Simulation summary

unimolecular decomposition of SnF(OH)(g) to Sn(OH)(g) and F(g) / CCSD(T)//ωB97X-D3(BJ) (remark: not checked against measurements) / BDE at 0 K: 5.35 eV
SiI3CH3 adsorbed on Si-terminated TaSi2(10-12) / RPBE//rev-vdW-DF2 (remark: the same calculation in rev-vdW-DF2 missed its lab check) / ΔE_ads (negative for stable adsorption): 0.47 eV / E_f (vs. CH4(g), SiH4(g), HI(g), H2(g)): -1.12 eV
clean (111) surface of aluminum, surface Al atom (bonded to 9 Al, and to Cl of the adsorbate; 0.2 Å above the adsorbate-free surface's top heavy atom; one of 2 alike) beside intact adsorbed AlCl3, coverage 0.91 per nm² / RPBE ΔSCF on r²SCAN+rVV10 geometries (remark: its lab check passed, but had no case like this) / binding energy E_b of the aluminum 2p3/2 level with respect to the Fermi energy after calibration to one experimental line: 73.06 eV / Al 2p3/2 binding energy shift relative to the substrate peak: 0.42 eV
the reaction Ta(NH2)(Cp)* → Ta(Cp)* + NH2* on N-terminated ε-TaN(10-11) / harmonic transition-state theory on RPBE//rev-vdW-DF2 / decadic logarithm of the forward rate coefficient in s⁻¹ at 200 °C: 9.8 / decadic logarithm of the forward rate coefficient in s⁻¹ at 300 °C: 10.4 / decadic logarithm of the forward rate coefficient in s⁻¹ at 400 °C: 10.9 / lg(k_rev/s⁻¹) at 300 °C, site-normalised, unit coverages: 5.5
gaseous NiOF, name: fluorooxonickel / B2GP-PLYP-D3(BJ)//ωB97X-D3(BJ) (remark: not checked against measurements; the double hybrid and the other functionals disagree; a ground state's spin is unsure) / adiabatic ionization energy: 12.24 eV
hydroxylated rutile SnO2(110), with 4.7 terminal OH and 4.7 bridging OH per nm², after adsorbing 6.2 HCl per nm², 1.29 nm² cell / r²SCAN+rVV10 (remark: sensitive to the slab's thickness) / average Bader charge, before surface modification, on surface O atoms that receive 1 added H: -1.24 e / mean net atomic charge (Bader) after modification, surface O with 1 added H neighbours: -1.25 e
perovskite-type GdScO3, stress-free, space group Pnma, pseudocubic axes a ≤ b ≤ c / PBEsol on r²SCAN+rVV10 geometries (remark: not checked against measurements) / mean Z*_aa(Gd): 3.51 e / average Z*_bb(Gd): 4.05 e / avg. Gd Born effective charge (BEC, cc component): 4.05 e / mean Z*_aa(Sc): 3.94 e / average Z*_bb(Sc): 4.08 e / avg. Sc Born effective charge (BEC, cc component): 4.08 e
β-Si3N4 (space group P63/m), Ge on N's site, on the N site with 3 Si neighbours at a mean 1.73 Å, net spin 0 μB at charge +1 and 1 μB at charge 0 / HISS (remark: one charge is never the lowest (negative U)) / mass-weighted lattice relaxation ΔQ between the +1 and 0 charge states: 3.86 amu^½ Å / largest atomic displacement between the +1 and 0 charge states: 0.41 angstrom
hydroxylated wurtzite ZnO(0001), with 5.6 bridging OH per nm², after adsorbing 1.8 HCl per nm², 1.08 nm² cell / r²SCAN+rVV10 (remark: a rebuilt layer, which a real surface needn't reach; from a provisional projection; the polar slab has an unscreened field) / average Cl–Zn ICOHP of added Cl bonded to 1 Zn: -1.92 eV / ⟨ICOBI⟩(Cl–Zn), added Cl, CN_Zn = 1: 0.28
elementary step AlH2F* → AlHF* + H* at the Al/Ir-terminated (110) surface of IrAl / harmonic transition-state theory on RPBE//rev-vdW-DF2 / log10 γ at 300 °C, γ = reaction probability per gas-surface collision: 0.0
gas-phase dissociative ionization e⁻ + Al(OiPr)2 → Al(OiPr)⁺ + OiPr + 2 e⁻ / ωB97M-V//ωB97X-D3(BJ) (remark: not checked against measurements) / 0 K thermochemical threshold energy: 11.24 eV
Mo2CoB2 (space group #71), r2SCAN structure, axes a < b < c / LAK / ρ₀λ product along a (constant mean free path approximation): 10.1 ×10⁻¹⁶ Ω m² / resistivity–mean free path product for transport along b, constant-λ approximation: 8.26 ×10⁻¹⁶ Ω m² / resistivity–mean free path product for transport along c, constant-λ approximation: 13.8 ×10⁻¹⁶ Ω m² / ratio λ/⟨σ⟩ of mean free path to direction-averaged conductivity (constant λ): 10.3 ×10⁻¹⁶ Ω m²